DFT results

Within r2SCAN+rVV10, K₂ZnTiSe₄ in No. 5 is found to have a magnetic moment of 0.00 Bohr magnetons per atom.
Within HSE06, yttrium bromide in No. 193 is found to have a computed electronic band gap of 3.80 eV.